According to r2SCAN, a W3La/amorphous ZrO2 stack (remark: a learned potential made the glass) has a workfunction of the detached gate metal of 2.719 eV and a W_sep (unrelaxed) of 2.718 J m-2.
At the r2SCAN level, crystalline Ni3V on amorphous HfO2 (remark: a learned potential made the glass) shows a workfunction of the detached gate metal of 4.623 eV and a W_sep (unrelaxed) of 2.472 J m-2.
According to r2SCAN, a largely disordered LaY/amorphous ZrO2 stack, with 7 interfacial O atoms per nm² (remark: a learned potential made the glass) has a workfunction of the detached gate metal of 2.831 eV.
At the r2SCAN level, a crystalline TaTiC2/amorphous ZrO2 stack, with 7 interfacial O atoms per nm² (remark: a learned potential made the glass) shows a workfunction of the detached gate metal of 5.330 eV.
According to r2SCAN, a crystalline HfZrC2/amorphous Al2O3 stack, with 7 interfacial O atoms per nm² (remark: a learned potential made the glass) has a workfunction of the detached gate metal of 4.632 eV.
According to r2SCAN, a Cd/amorphous ZrO2 stack (remark: a learned potential made the glass) has a workfunction of the detached gate metal of 3.859 eV and a W_sep (unrelaxed) of 0.419 J m-2.
According to r2SCAN, Os on amorphous HfSiO4 (remark: a learned potential made the glass) has a workfunction of the detached gate metal of 4.855 eV and a W_sep (unrelaxed) of 1.014 J m-2.
According to r2SCAN, a Zn3Mo/amorphous Al2O3 stack (remark: a learned potential made the glass) has a workfunction of the detached gate metal of 4.126 eV and a W_sep (unrelaxed) of 0.910 J m-2.
At the r2SCAN level, a crystalline Ti3Re/amorphous Al2O3 stack, with 7 interfacial O atoms per nm² (remark: a learned potential made the glass) shows a workfunction of the detached gate metal of 3.656 eV and a W_sep (unrelaxed) of 2.501 J m-2.
At the r2SCAN level, a Tl3Ti/amorphous HfSiO4 stack (remark: a learned potential made the glass) shows a workfunction of the detached gate metal of 3.594 eV and a W_sep (unrelaxed) of 0.335 J m-2.
At the r2SCAN level, a crystalline W3ZrC4/amorphous HfO2 stack, with 4.5 interfacial O atoms per nm² (remark: a learned potential made the glass) shows a workfunction of the detached gate metal of 5.046 eV.
At the r2SCAN level, NiW on amorphous HfO2 (remark: a learned potential made the glass) shows a workfunction of the detached gate metal of 4.380 eV and a W_sep (unrelaxed) of 2.493 J m-2.
At the r2SCAN level, an Y3Re/amorphous HfO2 stack (remark: a learned potential made the glass) shows a workfunction of the detached gate metal of 3.014 eV.
According to r2SCAN, crystalline HfLu on amorphous ZrO2 (remark: a learned potential made the glass) has a workfunction of the detached gate metal of 3.518 eV and a W_sep (unrelaxed) of 5.022 J m-2.
According to r2SCAN, a crystalline Nb/amorphous HfSiO4 stack, with 7 interfacial O atoms per nm² (remark: a learned potential made the glass) has a workfunction of the detached gate metal of 4.609 eV and a W_sep (unrelaxed) of 1.247 J m-2.
At the r2SCAN level, a crystalline Nb3W/amorphous HfSiO4 stack, with 7 interfacial O atoms per nm² (remark: a learned potential made the glass) shows a workfunction of the detached gate metal of 4.978 eV and a W_sep (unrelaxed) of 1.815 J m-2.